At the transition-state theory on ωB97M-V//PBE0-D3(BJ) level, the gas-phase reaction BH3 + NH3 → BH2(NH2) + H2 (remark: not checked against measurements; the barrier from the reactants' complex may be much higher) shows a log10 of the rate per molecule in s⁻¹ at a co-reactant partial pressure of 100 Pa and 200 °C of -0.3, a log10 of the rate per molecule in s⁻¹ at a co-reactant partial pressure of 100 Pa and 300 °C of 0.3 and a log10 of the rate per molecule in s⁻¹ at a co-reactant partial pressure of 100 Pa and 400 °C of 0.8.

According to transition-state theory on ωB97M-V//PBE0-D3(BJ), the gas-phase reaction TiCp(OMe)3 + H2 → TiCpH(OMe)2 + MeOH (remark: not checked against measurements) has a log10 of the rate per molecule in s⁻¹ at a co-reactant partial pressure of 100 Pa and 200 °C of -13.0, a log10 of the rate per molecule in s⁻¹ at a co-reactant partial pressure of 100 Pa and 300 °C of -10.1 and a log10 of the rate per molecule in s⁻¹ at a co-reactant partial pressure of 100 Pa and 400 °C of -8.1.

At the transition-state theory on r2SCAN-D4//PBE0-D3(BJ) level, the gas-phase reaction AlBr3 + HF → AlFBr2 + HBr (remark: not checked against measurements; the saddle lies below the separated products; the reactants first form a complex; the barrier from the reactants' complex may be much higher; at the collision or kT/h limit) shows a log10 of the rate per molecule in s⁻¹ at a co-reactant partial pressure of 100 Pa and 200 °C of 6.9, a log10 of the rate per molecule in s⁻¹ at a co-reactant partial pressure of 100 Pa and 300 °C of 6.9 and a log10 of the rate per molecule in s⁻¹ at a co-reactant partial pressure of 100 Pa and 400 °C of 6.9.

According to transition-state theory on ωB97M(2)//PBE0-D3(BJ), the gas-phase reaction Ge(hfac)2 + H2O → Ge(OH)(hfac) + Hhfac (hfac: hexafluoroacetylacetonato) (remark: not checked against measurements; the saddle lies below the separated products; the reactants first form a complex; the barrier from the reactants' complex may be much higher) has a log10 of the rate per molecule in s⁻¹ at a co-reactant partial pressure of 100 Pa and 200 °C of 1.5, a log10 of the rate per molecule in s⁻¹ at a co-reactant partial pressure of 100 Pa and 300 °C of 1.6 and a log10 of the rate per molecule in s⁻¹ at a co-reactant partial pressure of 100 Pa and 400 °C of 1.6.

According to transition-state theory on ωB97M-V//PBE0-D3(BJ), the gas-phase reaction Si(OiPr)4 + H2O → Si(OH)(OiPr)3 + iPrOH (remark: not checked against measurements; the barrier from the reactants' complex may be much higher) has a log10 of the rate per molecule in s⁻¹ at a co-reactant partial pressure of 100 Pa and 200 °C of -8.5, a log10 of the rate per molecule in s⁻¹ at a co-reactant partial pressure of 100 Pa and 300 °C of -6.7 and a log10 of the rate per molecule in s⁻¹ at a co-reactant partial pressure of 100 Pa and 400 °C of -5.5.

At the transition-state theory on CCSD(T)//PBE0-D3(BJ) level, the gas-phase reaction TiEt4 + NH3 → TiEt3(NH2) + C2H6 (remark: not checked against measurements; the barrier from the reactants' complex may be much higher) shows a log10 of the rate per molecule in s⁻¹ at a co-reactant partial pressure of 100 Pa and 200 °C of -3.7, a log10 of the rate per molecule in s⁻¹ at a co-reactant partial pressure of 100 Pa and 300 °C of -2.8 and a log10 of the rate per molecule in s⁻¹ at a co-reactant partial pressure of 100 Pa and 400 °C of -2.1.

At the transition-state theory on CCSD(T)//PBE0-D3(BJ) level, the gas-phase reaction ZnEt2 + H2S → ZnEt(SH) + C2H6 (remark: not checked against measurements; the barrier from the reactants' complex may be much higher) shows a log10 of the rate per molecule in s⁻¹ at a co-reactant partial pressure of 100 Pa and 200 °C of -5.5, a log10 of the rate per molecule in s⁻¹ at a co-reactant partial pressure of 100 Pa and 300 °C of -4.1 and a log10 of the rate per molecule in s⁻¹ at a co-reactant partial pressure of 100 Pa and 400 °C of -3.1.

At the transition-state theory on r2SCAN-D4//PBE0-D3(BJ) level, the gas-phase reaction PH3 + HF → PH2F + H2 (remark: not checked against measurements; the barrier from the reactants' complex may be much higher) shows a log10 of the rate per molecule in s⁻¹ at a co-reactant partial pressure of 100 Pa and 200 °C of -22.5, a log10 of the rate per molecule in s⁻¹ at a co-reactant partial pressure of 100 Pa and 300 °C of -17.8 and a log10 of the rate per molecule in s⁻¹ at a co-reactant partial pressure of 100 Pa and 400 °C of -14.5.

At the transition-state theory on r2SCAN-D4//PBE0-D3(BJ) level, the gas-phase reaction MoCpH(CO)3 + H2 → MoH2(CO)3 + CpH (remark: not checked against measurements; the saddle lies below the separated products; oxidative addition wasn't searched) shows a log10 of the rate per molecule in s⁻¹ at a co-reactant partial pressure of 100 Pa and 200 °C of -24.5, a log10 of the rate per molecule in s⁻¹ at a co-reactant partial pressure of 100 Pa and 300 °C of -18.6 and a log10 of the rate per molecule in s⁻¹ at a co-reactant partial pressure of 100 Pa and 400 °C of -14.4.

At the transition-state theory on ωB97M(2)//PBE0-D3(BJ) level, the gas-phase reaction TiCp(NMe2)3 + HF → TiCpF(NMe2)2 + HNMe2 (remark: not checked against measurements; the reactants first form a complex; the barrier from the reactants' complex may be much higher) shows a log10 of the rate per molecule in s⁻¹ at a co-reactant partial pressure of 100 Pa and 200 °C of 4.8, a log10 of the rate per molecule in s⁻¹ at a co-reactant partial pressure of 100 Pa and 300 °C of 4.2 and a log10 of the rate per molecule in s⁻¹ at a co-reactant partial pressure of 100 Pa and 400 °C of 3.8.

At the transition-state theory on PBE0-D3(BJ) level, the gas-phase reaction ZrMe4 + NH3 → ZrMe3(NH2) + CH4 (remark: not checked against measurements; the barrier from the reactants' complex may be much higher) shows a log10 of the rate per molecule in s⁻¹ at a co-reactant partial pressure of 100 Pa and 200 °C of 0.2, a log10 of the rate per molecule in s⁻¹ at a co-reactant partial pressure of 100 Pa and 300 °C of 0.8 and a log10 of the rate per molecule in s⁻¹ at a co-reactant partial pressure of 100 Pa and 400 °C of 1.2.

According to transition-state theory on CCSD(T)//PBE0-D3(BJ), the gas-phase reaction PH3 + H2O → PH2(OH) + H2 (remark: not checked against measurements; the barrier from the reactants' complex may be much higher) has a log10 of the rate per molecule in s⁻¹ at a co-reactant partial pressure of 100 Pa and 200 °C of -28.5, a log10 of the rate per molecule in s⁻¹ at a co-reactant partial pressure of 100 Pa and 300 °C of -22.9 and a log10 of the rate per molecule in s⁻¹ at a co-reactant partial pressure of 100 Pa and 400 °C of -19.0.

According to transition-state theory on CCSD(T)//PBE0-D3(BJ), the gas-phase reaction Ti(NMe2)4 + H2 → TiH(NMe2)3 + HNMe2 (remark: not checked against measurements) has a log10 of the rate per molecule in s⁻¹ at a co-reactant partial pressure of 100 Pa and 200 °C of -9.1, a log10 of the rate per molecule in s⁻¹ at a co-reactant partial pressure of 100 Pa and 300 °C of -6.9 and a log10 of the rate per molecule in s⁻¹ at a co-reactant partial pressure of 100 Pa and 400 °C of -5.4.

According to transition-state theory on ωB97M-V//PBE0-D3(BJ), the gas-phase reaction AsMe3 + NH3 → AsMe2(NH2) + CH4 (remark: not checked against measurements; the barrier from the reactants' complex may be much higher) has a log10 of the rate per molecule in s⁻¹ at a co-reactant partial pressure of 100 Pa and 200 °C of -25.2, a log10 of the rate per molecule in s⁻¹ at a co-reactant partial pressure of 100 Pa and 300 °C of -20.2 and a log10 of the rate per molecule in s⁻¹ at a co-reactant partial pressure of 100 Pa and 400 °C of -16.7.

According to transition-state theory on r2SCAN-D4//PBE0-D3(BJ), the gas-phase reaction ZrCp(NMe2)3 + NH3 → Zr(NH2)(NMe2)3 + CpH (remark: not checked against measurements; the barrier from the reactants' complex may be much higher) has a log10 of the rate per molecule in s⁻¹ at a co-reactant partial pressure of 100 Pa and 200 °C of -9.1, a log10 of the rate per molecule in s⁻¹ at a co-reactant partial pressure of 100 Pa and 300 °C of -7.1 and a log10 of the rate per molecule in s⁻¹ at a co-reactant partial pressure of 100 Pa and 400 °C of -5.7.

At the transition-state theory on ωB97M-V//PBE0-D3(BJ) level, the gas-phase reaction Si(nPr)(OMe)3 + HF → Si(nPr)F(OMe)2 + MeOH (remark: not checked against measurements; the barrier from the reactants' complex may be much higher) shows a log10 of the rate per molecule in s⁻¹ at a co-reactant partial pressure of 100 Pa and 200 °C of -3.6, a log10 of the rate per molecule in s⁻¹ at a co-reactant partial pressure of 100 Pa and 300 °C of -2.6 and a log10 of the rate per molecule in s⁻¹ at a co-reactant partial pressure of 100 Pa and 400 °C of -1.9.